r2SCAN+rVV10 predicts that KNaTe$_2$ (P6$_3$/mmc, hexagonal) has a largest principal effective mass of holes of 1.27 m0, a vertical energy spacing from the valence band edge to the next band below of 0.00 eV, a closest approach in energy of the next band to the lowest conduction band in the vicinity of the CBM of 1.39 eV, a minimum energy spacing between the highest and second-highest valence bands near the band edge of 0.00 eV, a max(⟨m$_e$*⟩, ⟨m$_h$*⟩) of 1.07 m0 and a contrast between electron and hole directions of 1.5.
r²SCAN predicts that tetragonal double perovskite Sr$_2$GaSbO$_6$ has a largest principal effective mass of holes of 2.62 m0, a vertical energy spacing from the valence band edge to the next band below of 0.00 eV, a smallest vertical energy difference between the electron band and the next band near the CB edge of 3.89 eV and a minimum energy spacing between the highest and second-highest valence bands near the band edge of 0.00 eV.
r²SCAN predicts that KTlCu$_2$O$_2$ (Imm2, orthorhombic) has a largest principal effective mass of holes of 6.521 m0, a vertical energy spacing from the valence band edge to the next band below of 0.24 eV and a max(⟨m$_e$*⟩, ⟨m$_h$*⟩) of 1.45 m0.
r²SCAN predicts that LiSr$_2$Fe$_2$N$_3$ (C2/c, monoclinic) has a largest principal effective mass of holes of 7.70 m0, a vertical energy spacing from the valence band edge to the next band below of 1.08 eV, a closest approach in energy of the next band to the lowest conduction band in the vicinity of the CBM of 0.26 eV, a minimum energy spacing between the highest and second-highest valence bands near the band edge of 0.84 eV, an energy separation between the CBM and the opposite-spin conduction band edge of 0.00 eV and a splitting between the spin-up and spin-down valence band maxima of 0.00 eV.
r2SCAN+rVV10 gives tetragonal barium tetrafluorostannate (remark: or more) a largest principal effective mass of holes of 50 m0.
r²SCAN gives BaMgGeS$_4$ (I-4, tetragonal) a largest principal effective mass of holes of 1.87 m0, a vertical energy spacing from the valence band edge to the next band below of 0.26 eV, a smallest vertical energy difference between the electron band and the next band near the CB edge of 2.08 eV and a minimum energy spacing between the highest and second-highest valence bands near the band edge of 0.20 eV.
r²SCAN predicts that TlCaI$_3$ (Cmcm, orthorhombic) has a largest principal effective mass of holes of 2.64 m0, a vertical energy spacing from the valence band edge to the next band below of 0.14 eV, a closest approach in energy of the next band to the lowest conduction band in the vicinity of the CBM of 0.29 eV and a minimum energy spacing between the highest and second-highest valence bands near the band edge of 0.00 eV.
r²SCAN gives HfZrSn$_2$O$_8$ (P2, monoclinic) a largest principal effective mass of holes of 9.20 m0, a vertical energy spacing from the valence band edge to the next band below of 0.11 eV, a closest approach in energy of the next band to the lowest conduction band in the vicinity of the CBM of 1.22 eV and a minimum energy spacing between the highest and second-highest valence bands near the band edge of 0.00 eV.
r²SCAN predicts that RbLuO2 (R-3m) has a largest principal effective mass of holes of 10.97 m0, a vertical energy spacing from the valence band edge to the next band below of 0.00 eV, a closest approach in energy of the next band to the lowest conduction band in the vicinity of the CBM of 2.62 eV and a minimum energy spacing between the highest and second-highest valence bands near the band edge of 0.00 eV.
r²SCAN gives barium monoferrite (BaFe2S4) (I4/m) a largest principal effective mass of holes of 5.37 m0, a vertical energy spacing from the valence band edge to the next band below of 0.60 eV, a closest approach in energy of the next band to the lowest conduction band in the vicinity of the CBM of 0.06 eV and a minimum energy spacing between the highest and second-highest valence bands near the band edge of 0.20 eV.
a calculation of effective masses (r2SCAN on HSE06+D3's structure, without spin-orbit coupling) gives CuIn3S5 (C222) (remark: or more) a largest principal effective mass of holes of 50 m0.
r2SCAN+rVV10 predicts that BiSbO$_2$I$_2$ (P4mm, tetragonal) has a largest principal effective mass of holes of 15.61 m0, a density of states effective mass of holes m$_{dh}$ of 4.35 m0, a vertical energy spacing from the valence band edge to the next band below of 0.34 eV, a minimum energy spacing between the highest and second-highest valence bands near the band edge of 0.16 eV and an average in-plane m$_h$* of 0.58 m0.